Calculated properties

Crystal & Case & Method & Minimum internuclear distance r$_{min}$(Te–H) [angstrom] & r(Te-N) [angstrom] \\
\hline
gaseous TeH(NiPr2)⁻ & doublet, in loosely held pieces, anion of: (diisopropylamido)hydridotellurium & ωB97X-D3(BJ) & 1.662 & 4.752 \\